Q: What does r2SCAN give for C$_6$Hf$_5$Ta (space group C2/m, No. 12)?
A: The mean atomic volume is 12.2 Å3/atom.

Task: estimate the r2SCAN with HSE06 band edges result for a vacant O site in OPYZn (space group R$\bar{3}$m, No. 166) (remark: further charges may be stable).
Answer: (+2/+1) CTL above the VBM 0.33 eV, (+2/+1) CTL below the CBM 1.72 eV, (+1/0) CTL above the VBM 0.96 eV and donor ionization energy (+1/0) 1.09 eV

Q: What does HSE06 give for a substitutionally disordered alloy of Ba$_3$V$_{1.5}$P$_{0.5}$O$_8$ (space group R$\bar{3}$m, No. 166)?
A: The theoretical bandgap is 5.32 eV.

Task: estimate the r2SCAN result for the AlC$_2$V$_3$ (10$\bar{1}$0) surface (space group P6$_3$/mmc, No. 194) (top layer 0.5 Al (out of VAl), then V (out of VC), C (out of VC), VAl$_{0.5}$ (out of VAl) and VC).
Answer: vacuum work function 4.26 eV